rock-salt germanium carbide (Fm3̄m, No. 225), (001) facet, 19.5-Å-thick slab
functional: DFT-LDA
density of electronic states g(E) within roughly 0.2 eV on either side of the Fermi level: 0.392 states/eV per atom

ZrPtGe₂ (Pmn2₁, No. 31), (010) facet, 12.5-Å-thick slab
functional: DFT (PBE)
density of electronic states g(E) within roughly 0.2 eV on either side of the Fermi level: 0.524 states/eV per atom

SrNiO₂ (Cmcm, No. 63)
functional: DFT-LDA
density of electronic states g(E) within roughly 0.2 eV on either side of the Fermi level: 0.484 states/eV per atom
spin polarization ratio near the Fermi energy: -31.81 %
largest atomic spin magnetic moment: 0.317 μ_B

Ta₂NbGe₄Si₂ (C222, No. 21), (001) facet, 20.0-Å-thick slab
functional: DFT (PBE)
density of electronic states g(E) within roughly 0.2 eV on either side of the Fermi level: 0.586 states/eV per atom

L12 TaCo3 (Pm-3m), (111) surface, 6.2 Å film
functional: DFT (PBEsol)
density of electronic states g(E) within roughly 0.2 eV on either side of the Fermi level: 1.767 states/eV per atom

211 MAX phase Zr₂CAl, (101̄0) facet, 14.2-Å-thick slab
functional: DFT (PBEsol)
density of electronic states g(E) within roughly 0.2 eV on either side of the Fermi level: 0.527 states/eV per atom

rock-salt indium mononitride, (110) facet, 11.7-Å-thick slab
functional: DFT (PBE)
density of electronic states g(E) within roughly 0.2 eV on either side of the Fermi level: 0.184 states/eV per atom

HfVTe4 (P2/m), sheet, 1 layer
functional: PBE+D3(BJ)
density of electronic states g(E) within roughly 0.2 eV on either side of the Fermi level: 0.524 states/eV per atom
spin polarization ratio near the Fermi energy: 56.70 %
largest atomic spin magnetic moment: 1.504 μ_B

PdTaNbS₆ (Cm, No. 8), sheet, 2 layers thick
functional: DFT (PBEsol)
density of electronic states g(E) within roughly 0.2 eV on either side of the Fermi level: 0.164 states/eV per atom

AgRu (P6̄m2, No. 187), (112̄0) facet, 8.1-Å-thick slab
functional: r2SCAN meta-GGA
density of electronic states g(E) within roughly 0.2 eV on either side of the Fermi level: 0.948 states/eV per atom

TaNb (Cmmm, No. 65), (010) facet, 7.0-Å-thick slab
functional: DFT (PBEsol)
density of electronic states g(E) within roughly 0.2 eV on either side of the Fermi level: 1.311 states/eV per atom

TaNb2N3 (Cm), (010) surface, 8.8 Å film
functional: r2SCAN meta-GGA
density of electronic states g(E) within roughly 0.2 eV on either side of the Fermi level: 0.488 states/eV per atom